Calculated properties

Formula	Case	Method	Remark	Result
near-interface oxygen vacancy in a-HfO2/a-Al2O3	z = 0.5 Å into a-HfO2 (z = 0 at interface 2), bonding neighbors: 1 Al, 3 Hf	HISS	one site in one model; a metastable level in HSE06; the same calculation in HSE06 missed its lab check	(+1/0) charge transition level above the VBM of amorphous HfO2 4.04 eV; (0/-1) charge transition level above the VBM of amorphous HfO2 5.55 eV
an O vacancy near the interface of amorphous HfO2 on amorphous SiO2	0.3 Å into the amorphous HfO2 from interface 1	TASK	one site in one model; a metastable level in HSE06; the same calculation in HSE06 missed its lab check	(+1/0) charge transition level above the VBM of amorphous HfO2 1.93 eV